{"compound": "gas-phase reaction HF + Si(NH2)(OSiH3)3 → NH3 + SiF(OSiH3)3", "system": "second reactant: a molecular model of an amino group on oxide; surface modeled: silicon oxynitride", "method": "CCSD(T)//ωB97X-D3(BJ)", "remark": "not checked against measurements", "H(products) − H(reactants) at 298 K [kJ/mol]": -83.7}
{"compound": "gas-phase reaction Ti(NHtBu)(NMe2)3 → Ti(NH2)(NMe2)3 + Me2C=CH2", "method": "CCSD(T)//PBE0-D3(BJ)", "remark": "not checked against measurements", "molar enthalpy of reaction, Δ_rH_m, at 298 K [kJ/mol]": 73.9}
{"compound": "gas-phase reaction RhCp(CO)2 → RhCp(CO) + CO", "method": "ωB97M(2)//PBE0-D3(BJ)", "remark": "not checked against measurements; a ground state's spin is unsure", "298 K enthalpy of reaction [kJ/mol]": 235.4}
{"compound": "gas-phase reaction cyclo[CH2CH2CH2CH2CH2] → cyclo[CH2CH2CH2CH2CH] + H", "method": "PBE0-D3(BJ)", "298 K enthalpy of reaction [kJ/mol]": 382.6, "ΔS_reaction (T = 298 K, P = 1 bar) [J/(mol K)]": 134}
{"compound": "gas-phase reaction ZrCp2Cl2 + HF → ZrCp2FCl + HCl", "method": "CCSD(T)//PBE0-D3(BJ)", "remark": "not checked against measurements", "molar enthalpy of reaction, Δ_rH_m, at 298 K [kJ/mol]": -2.2}
{"compound": "gas-phase ligand exchange between MoO2Br2 and BCl3 to form MoO2BrCl and BBrCl2", "method": "ωB97M-V//ωB97X-D3(BJ)", "remark": "not checked against measurements", "H(products) − H(reactants) at 298 K [kJ/mol]": 16.1, "reaction free energy ΔG at 100 °C and 1 bar [kJ/mol]": 10.0, "reaction free energy ΔG at 200 °C and 1 bar [kJ/mol]": 8.2, "reaction free energy ΔG at 300 °C and 1 bar [kJ/mol]": 6.4, "reaction free energy ΔG at 400 °C and 1 bar [kJ/mol]": 4.6}
{"compound": "gas-phase reaction Ru(EtCp)Et(CO)2 → Ru(EtCp)H(CO)2 + C2H4", "method": "ωB97M-V//PBE0-D3(BJ)", "remark": "not checked against measurements", "molar enthalpy of reaction, Δ_rH_m, at 298 K [kJ/mol]": 57.4, "Gibbs energy change on reaction at 298 K and 1 bar [kJ/mol]": 9, "Gibbs energy change on reaction at 500 K and 1 bar [kJ/mol]": -25, "Gibbs energy change on reaction at 700 K and 1 bar [kJ/mol]": -59}
{"compound": "gas-phase reaction Ir(MeCp)(cod) + NH3 → Ir(NH2)(cod) + MeCpH", "system": "cod: 1,5-cyclooctadiene", "method": "ωB97M-V//PBE0-D3(BJ)", "remark": "not checked against measurements; a species has a lower, rearranged form", "molar enthalpy of reaction, Δ_rH_m, at 298 K [kJ/mol]": 234.8, "Gibbs energy change on reaction at 298 K and 1 bar [kJ/mol]": 219, "Gibbs energy change on reaction at 500 K and 1 bar [kJ/mol]": 208, "Gibbs energy change on reaction at 700 K and 1 bar [kJ/mol]": 197}